DFT results

We ran MACE-MPA-0 (machine-learned potential) on HfTaC2 (P4/nmm, no. 129) (remark: without LO-TO splitting) and found that its highest-frequency Γ mode without LO–TO splitting is 635 cm-1.